Relaxed structures from a DFT study of interstitial O near the interface of SiO2 on 4H-SiC(1-100)

They can include metastable forms and reference structures, such as a clean host or a free molecule. Learned potentials proposed many of the starting structures, and made any amorphous part.

A periodic cell (C160H8O139Si224), relaxed in HSE06:
531
Lattice="12.3112 10.0772 0 -12.3112 10.0772 0 -0.1149 0.7693 25.09" pbc="T T T"
C -7.692 7.195 0.149
Si -4.569 15.159 0.112
Si -4.685 5.165 0.202
Si 4.511 5.32 0.205
C -4.547 7.073 0.199
C 4.43 7.222 0.232
H -9.274 10.036 0.179
H 2.997 10.04 0.218
Si 4.532 15.359 0.184
C 1.515 17.263 0.229
Si 1.465 5.298 0.333
C 1.421 7.187 0.26
Si 1.49 15.375 0.322
Si -1.57 5.144 0.378
C -1.592 7.034 0.396
Si -1.535 15.188 0.398
C -1.461 17.071 0.353
C -6.191 14.705 1.01
Si 3.025 2.798 1.128
C -3.165 4.534 1.147
Si -9.239 7.768 1.123
Si -6.143 7.775 1.053
Si 9.311 7.754 1.131
Si -6.205 12.794 1.133
Si 3.013 12.878 1.142
C 6.074 14.654 1.064
Si -0.025 2.641 1.167
Si -3.134 2.687 1.236
C -0.018 4.53 1.193
C 3.027 4.684 1.205
Si -3.112 7.757 1.215
Si -0.069 7.76 1.213
Si 2.943 7.781 1.175
Si 5.879 7.883 1.19
C -9.265 9.638 1.202
C -0.094 9.638 1.224
C 3 9.649 1.245
C 9.174 9.642 1.197
C -6.145 9.66 1.169
C -3.126 9.653 1.205
Si -0.013 12.718 1.188
Si 6.085 12.766 1.157
C -3.121 14.582 1.169
C 0.016 14.599 1.198
C 3.037 14.767 1.196
Si 0.015 17.828 1.199
C -0.08 19.707 1.208
C 6.084 9.721 1.253
Si -3.109 12.75 1.262
C 1.527 2.088 2.032
Si -10.812 10.273 2.047
Si -7.716 10.294 2.025
C -7.754 12.2 2.002
C 4.526 12.213 2.031
C -1.576 2.074 2.081
Si -4.654 10.272 2.104
Si -1.598 10.258 2.124
Si 1.469 10.283 2.079
Si 4.531 10.333 2.081
Si 7.641 10.264 2.116
Si 10.715 10.258 2.107
C -1.561 12.146 2.103
C -4.682 12.169 2.078
C 1.523 12.17 2.059
C 7.627 12.16 2.08
Si -6.204 5.221 2.883
Si -3.138 5.209 2.928
Si 6.113 5.235 2.86
C -6.164 7.122 2.855
C 6.106 7.137 2.89
Si -3.128 15.287 2.921
C -3.107 17.184 2.902
C 3.055 17.225 2.918
Si -0.037 5.199 2.964
Si 3.032 5.258 2.964
C -3.113 7.106 2.963
C -0.042 7.101 2.969
C 3.016 7.146 2.956
Si -0.021 15.278 2.964
Si 3.045 15.338 2.958
C -0.016 17.178 2.955
Si -1.577 2.702 3.84
Si 1.507 2.708 3.818
C -4.674 4.595 3.811
C -1.591 4.589 3.827
C 4.587 4.612 3.799
Si -4.655 7.738 3.82
Si 7.66 7.744 3.796
Si -7.709 7.76 3.783
Si 4.561 7.765 3.826
C -10.813 9.639 3.826
C -7.718 9.651 3.806
C 4.564 9.654 3.843
Si -7.743 12.798 3.797
Si -4.666 12.793 3.834
Si 1.506 12.791 3.836
Si 4.558 12.804 3.818
Si 7.645 12.784 3.837
C -4.672 14.685 3.801
C -1.582 14.672 3.826
C 4.582 14.691 3.818
Si -1.569 17.808 3.826
Si 1.517 17.829 3.832
C 1.503 4.596 3.854
Si -1.578 7.731 3.856
Si 1.487 7.752 3.858
C -4.65 9.628 3.857
C -1.587 9.62 3.876
C 1.48 9.641 3.853
C 7.659 9.626 3.864
C 10.729 9.618 3.86
Si -1.572 12.784 3.852
C 1.514 14.679 3.856
Si -0.036 0.185 4.724
C -0.035 2.081 4.711
Si -9.266 10.268 4.699
Si -6.193 10.272 4.712
Si -3.118 10.263 4.745
Si -0.047 10.266 4.744
Si 3.025 10.271 4.73
Si 6.11 10.269 4.722
Si 9.197 10.26 4.741
C -9.27 12.164 4.697
C -6.205 12.166 4.692
C -3.12 12.163 4.724
C -0.037 12.163 4.727
C 3.034 12.166 4.717
C 6.103 12.162 4.697
C 9.193 12.156 4.722
Si -4.659 5.228 5.591
Si -1.582 5.225 5.604
Si 1.497 5.228 5.626
Si 4.584 5.231 5.583
C -7.717 7.133 5.574
C -4.651 7.121 5.595
C -1.575 7.115 5.624
C 1.497 7.122 5.632
C 4.581 7.128 5.596
C 7.664 7.123 5.578
Si -4.657 15.31 5.584
Si -1.578 15.305 5.6
Si 1.504 15.309 5.626
Si 4.584 15.314 5.591
C -1.573 17.195 5.603
C 1.51 17.203 5.613
Si -0.042 2.707 6.483
Si 3.037 2.708 6.468
C -3.114 4.596 6.485
C -0.051 4.596 6.502
C 3.048 4.599 6.494
Si -3.113 7.746 6.498
Si -0.044 7.744 6.519
Si 3.044 7.745 6.502
Si 6.129 7.749 6.474
Si -6.184 7.751 6.475
C -9.269 9.636 6.479
C -6.186 9.638 6.483
C -3.107 9.635 6.512
C -0.043 9.633 6.514
C 3.032 9.634 6.5
C 6.123 9.635 6.489
C 9.207 9.633 6.507
Si -6.193 12.787 6.459
Si -3.11 12.787 6.495
Si -0.043 12.789 6.494
Si 3.034 12.789 6.483
Si 6.117 12.785 6.463
Si 9.202 12.784 6.493
C -6.195 14.675 6.463
C -3.113 14.676 6.481
C -0.047 14.678 6.503
C 3.049 14.679 6.502
C 6.114 14.673 6.468
Si -3.11 17.823 6.487
Si -0.037 17.822 6.499
Si 3.055 17.825 6.485
C -0.037 19.709 6.497
C -7.729 12.159 7.323
C 4.581 12.157 7.33
C -1.567 2.089 7.394
C 1.491 2.082 7.353
Si -10.81 10.265 7.373
Si -7.728 10.264 7.354
Si -4.648 10.268 7.374
Si -1.571 10.27 7.405
Si 1.494 10.266 7.389
Si 4.58 10.262 7.362
Si 7.666 10.265 7.373
Si 10.746 10.268 7.396
C -4.655 12.161 7.353
C -1.57 12.169 7.4
C 1.488 12.16 7.365
C 7.657 12.158 7.352
C -6.172 7.12 8.243
C 6.142 7.119 8.242
Si -6.193 15.305 8.231
Si 6.118 15.305 8.234
Si -3.108 5.23 8.263
Si -0.056 5.226 8.284
Si 3.049 5.224 8.282
C -3.107 7.123 8.271
C -0.046 7.119 8.298
C 3.055 7.118 8.281
Si -3.107 15.308 8.26
Si -0.055 15.306 8.283
Si 3.05 15.304 8.285
C -3.105 17.2 8.263
C -0.044 17.198 8.284
C 3.058 17.199 8.27
Si 1.481 2.699 9.122
C -4.66 4.596 9.093
C 1.484 4.589 9.146
Si -7.693 7.735 9.14
Si 4.619 7.733 9.144
Si 7.672 7.75 9.149
C -7.72 9.619 9.118
C -4.636 9.636 9.144
C 4.592 9.617 9.125
C 7.678 9.635 9.143
Si -7.723 12.784 9.075
Si -4.653 12.787 9.119
Si 1.481 12.777 9.13
Si 4.588 12.784 9.079
Si 7.659 12.786 9.118
C -4.659 14.675 9.092
C 1.485 14.668 9.148
Si 1.508 17.823 9.15
Si -1.564 2.714 9.182
C -1.589 4.605 9.209
C 4.605 4.596 9.163
Si 1.506 7.744 9.16
Si -4.642 7.751 9.151
Si -1.588 7.75 9.189
C -10.815 9.632 9.152
C -1.56 9.64 9.182
C 1.494 9.63 9.164
C 10.754 9.639 9.174
Si -1.565 12.793 9.187
C -1.589 14.685 9.209
C 4.605 14.673 9.166
Si -1.585 17.827 9.181
C -9.264 12.125 9.903
C 3.047 12.124 9.908
Si -9.256 10.229 10.002
Si 3.056 10.227 10.011
Si -6.187 10.266 9.989
Si -3.1 10.276 10.047
Si 6.126 10.265 9.99
Si 9.214 10.275 10.043
C -6.207 12.149 9.95
C 6.106 12.148 9.951
C -3.121 12.159 10.017
C 9.192 12.157 10.012
C -0.019 2.098 10.103
Si -0.028 10.272 10.091
C -0.02 12.176 10.109
Si -0.027 20.349 10.082
Si -4.664 5.235 10.837
Si -4.664 15.312 10.837
Si 1.479 5.236 10.913
C -7.646 7.115 10.924
C -4.634 7.135 10.932
C 1.515 7.126 10.934
C 4.667 7.114 10.928
C 7.68 7.135 10.932
Si 1.48 15.313 10.912
C 1.515 17.204 10.926
Si 4.647 5.221 10.974
Si -1.597 5.257 11.013
C -1.604 7.152 10.992
Si -1.597 15.335 11.014
Si 4.648 15.298 10.974
C -1.604 17.229 10.988
Si -9.279 12.777 11.598
Si 3.033 12.776 11.603
C 3.032 4.588 11.732
Si -6.246 12.753 11.701
Si 6.067 12.754 11.701
C 3.032 14.664 11.732
C -3.191 4.564 11.771
Si 3.11 7.696 11.771
Si -6.138 7.806 11.827
Si -0.033 7.764 11.807
Si 6.177 7.807 11.829
C -9.239 9.569 11.784
C 3.074 9.568 11.792
C -6.175 9.68 11.754
C -3.093 9.698 11.835
C 6.139 9.679 11.755
C 9.222 9.697 11.833
Si -3.105 12.763 11.787
Si 9.208 12.762 11.781
C -6.105 14.626 11.844
C -3.193 14.641 11.776
C 6.208 14.626 11.846
Si -0.033 17.839 11.803
Si 3.109 17.774 11.764
Si -0.015 2.753 11.918
C -0.048 4.649 11.921
Si -3.141 7.821 11.868
C -0.018 9.627 11.888
Si -0.015 12.829 11.923
C -0.046 14.725 11.918
Si -3.139 17.899 11.87
C -0.02 19.703 11.881
C 1.613 2.053 12.644
Si -7.722 10.281 12.638
Si 4.593 10.281 12.642
C -7.799 12.17 12.573
C -4.711 12.199 12.627
C 4.514 12.17 12.576
C 7.603 12.199 12.621
C -1.578 2.089 12.705
Si -10.741 10.224 12.682
Si 1.574 10.221 12.696
Si -4.666 10.332 12.665
Si 7.649 10.334 12.661
C 1.615 12.128 12.652
C -1.579 12.164 12.71
Si -1.55 10.292 12.79
Si 10.762 10.295 12.79
O -3.61 4.938 13.124
O -3.618 15.022 13.127
O 3.281 6.923 13.222
O 3.284 17.001 13.213
O -0.077 7.103 13.306
O -0.079 17.175 13.302
Si 2.987 5.334 13.436
Si 2.991 15.412 13.433
O -5.927 7.505 13.454
O 6.389 7.512 13.458
O -3.342 7.565 13.496
Si -5.158 14.524 13.504
Si 7.163 14.519 13.502
O -3.34 17.649 13.501
Si 0.081 5.509 13.606
Si 0.086 15.58 13.602
H -1.647 2.481 13.728
H -1.65 12.556 13.733
O 2.122 2.528 13.923
O 2.125 12.609 13.928
O -5 12.914 13.862
O 7.318 12.909 13.86
H -7.684 9.832 14.044
H 4.636 9.833 14.048
Si -8.549 12.856 14.106
Si 3.767 12.858 14.108
O 1.562 5.247 14.178
O -10.574 9.726 14.215
O -4.704 9.724 14.179
O 1.753 9.718 14.228
O 7.612 9.733 14.177
O 1.568 15.329 14.176
O 4 4.402 14.306
Si -4.653 8.097 14.326
Si 7.661 8.108 14.332
O 4.006 14.482 14.305
O -1.482 9.826 14.362
O 10.829 9.842 14.367
O -5.648 5.116 14.842
O -0.918 5.103 14.805
O -0.906 15.145 14.794
O -5.674 15.2 14.838
O -8.104 12.16 15.466
O 4.211 12.16 15.467
Si 1.788 8.998 15.673
O 2.806 17.819 15.72
Si 1.775 19.078 15.655
O 2.811 7.733 15.763
O -4.637 7.815 15.917
O 7.667 7.84 15.927
Si -1.107 9.406 15.885
O 0.25 18.605 15.947
Si -1.11 19.494 15.891
O 0.26 8.529 15.955
O -1.237 3.082 16.406
Si -0.946 4.673 16.361
O -7.203 6.413 16.412
Si -0.945 14.75 16.36
Si -6.184 15.234 16.366
Si 6.133 15.236 16.361
O 5.098 6.404 16.458
O -1.273 13.169 16.457
O -2.327 8.652 16.595
O -2.339 18.76 16.606
Si -8.29 7.529 16.785
Si 4.019 7.527 16.839
O -10.008 10.084 16.75
O 2.315 10.083 16.769
O -0.792 10.69 16.791
O 11.538 10.688 16.812
Si -8.088 12.911 16.899
Si 4.225 12.912 16.899
O -6.799 13.855 16.942
O 5.507 13.864 16.937
O -7.656 9.028 17.036
O 2.983 3.852 17.081
O 0.476 4.92 17.133
O -2.162 5.407 17.106
O 4.663 9.025 17.071
O 2.981 13.925 17.081
O 0.478 14.992 17.13
O -2.15 15.537 17.066
O -4.865 5.257 17.247
Si -3.775 8.327 17.229
Si 8.527 8.346 17.245
O -4.855 15.337 17.225
Si -0.578 2.04 17.451
Si -0.588 12.103 17.462
O 0.971 2.421 17.708
Si -8.683 10.14 17.693
Si 3.639 10.144 17.716
O 0.964 12.486 17.683
Si 1.566 3.924 17.829
Si 1.561 13.985 17.823
O -8.103 11.639 17.906
O 4.22 11.646 17.91
Si -3.496 5.506 18.012
O -4.495 9.606 17.965
O 7.814 9.612 18.015
Si -3.481 15.594 17.979
O 3.32 7.117 18.245
O 3.317 17.175 18.18
O -3.608 7.116 18.328
O -3.609 17.197 18.326
O -1.253 2.202 18.901
O -1.228 12.21 18.93
O -3.38 14.406 19.09
O -3.427 4.348 19.161
O -9.04 9.573 19.17
O 3.283 9.603 19.201
O 1.861 4.338 19.36
O 1.847 14.372 19.362
Si -8.848 7.996 19.518
Si -4.244 10.184 19.491
Si 8.086 10.18 19.546
Si 3.427 8.028 19.584
O -2.673 9.784 19.626
O 9.67 9.791 19.632
O -4.387 11.84 19.734
O 7.941 11.839 19.819
O -7.352 7.757 20.051
O -0.341 18.315 20.127
O 4.914 7.774 20.159
O -0.537 8.2 20.322
Si -3.725 13.3 20.256
Si 8.596 13.311 20.335
Si -0.975 2.196 20.497
O 2.17 7.648 20.503
O -5.226 9.312 20.494
Si -1.003 12.249 20.531
O 2.288 17.625 20.499
O 7.104 9.306 20.55
Si -1.426 19.446 20.608
Si -1.586 9.381 20.747
Si 1.255 4.375 20.856
Si 1.239 14.426 20.857
O 0.234 3.133 20.995
O 0.454 5.779 21.021
O 11.659 10.752 20.954
O 0.204 13.196 21.018
O 0.468 15.854 20.995
Si 0.766 17.449 20.979
O -2.353 2.786 21.096
Si 0.679 7.383 21.059
Si -6.139 8.064 21.063
Si 6.173 8.065 21.136
O -0.748 10.738 21.062
O -2.393 12.863 21.071
O -5.328 6.674 21.278
O 7.034 6.698 21.316
O -4.532 14.232 21.337
O 7.832 14.243 21.462
O -2.237 18.843 21.839
O -2.567 8.942 21.946
O 2.464 4.188 21.95
O 2.446 14.228 21.953
Si -4.387 15.665 22.11
Si -4.474 5.631 22.19
O -2.861 16.303 22.192
O -3.038 6.409 22.389
O -6.848 8.349 22.483
O 0.69 18.024 22.474
O 0.626 7.912 22.572
O 5.458 8.331 22.558
Si -2.556 17.742 22.92
Si -2.906 7.884 23.084
O -9.368 9.011 23.14
O 2.915 8.974 23.145
Si 2.749 4.546 23.503
Si 2.741 14.59 23.503
Si -7.827 8.936 23.604
Si 1.406 18.877 23.628
O -4.982 5.455 23.732
O 8.395 8.045 23.695
Si 1.387 8.797 23.667
Si 4.449 8.919 23.66
O -11.567 10.299 23.692
O 0.755 10.309 23.716
O -7.317 10.492 23.738
O -4.829 15.402 23.658
O 4.084 5.472 23.779
O 4.937 10.482 23.789
O 4.091 15.495 23.77
O 1.452 5.437 23.922
O -4.29 8.232 23.915
O -1.822 10.941 23.919
O 7.612 10.934 23.925
O 10.466 10.896 23.917
O -4.657 10.979 23.882
O 1.458 15.507 23.913
O -1.388 18.03 24.026
H -1.625 5.5 24.059
O -1.651 8.118 24.085
H -1.646 15.513 24.084
Si -0.351 1.02 24.579
O 2.865 3.294 24.57
Si -0.339 11.113 24.597
Si -6.132 11.202 24.568
Si 6.135 11.176 24.611
Si -3.24 11.28 24.63
Si 9.046 11.264 24.626
O 2.844 13.352 24.588
O -0.123 2.638 24.781
O -0.099 12.727 24.8
O -6.346 12.809 24.755
O 5.944 12.793 24.775
O -3.22 12.897 24.848
O 9.07 12.886 24.827
C 7.978 7.726 25.002
O 6.732 8.284 25.042
